DFT results

Q: What does DFT-r2SCAN give for Pb₃Cu₂MnSc₃ (space group Amm2, No. 38) (remark: doubtful: it includes the strain energy of another functional's geometry)?
A: The energy of mixing ΔE_mix (reference states: ScCuPb and ScMnPb, both in space group P6̄2m) is -17.78 meV atom⁻¹.